Calculated properties

| Crystal | Case | Functional | Remark | ⁶⁷Zn isotropic hyperfine interaction A_iso [MHz] | ⁶⁷Zn anisotropic hyperfine constant b (A∥ = a + 2b) [MHz] |
|---|---|---|---|---|---|
| ZnO | N–H defect pair (N_O–H_i), charge +1, spin 1/2, about Cs symmetry, nucleus: Zn with 3 O at 1.89 to 1.91 Å, 1 H at 2.17 Å and 1 N at 2.30 Å, 2.3 Å from the atom with the most spin | HSE06 | the isotropic part lacks core polarization | -38.5 | 6.32 |